| Crystal | Space group | Functional | Hole effective mass along the b axis [m₀] | Hole effective mass mh* at 16° to the [101] axis [m₀] | Hole band mass in a direction inclined at 26° to [100] [m₀] |
|---|---|---|---|---|---|
| PdSe₆Cl₂ | P2₁/c | r²SCAN+rVV10 | 2.1 | 2.6 | 3.3 |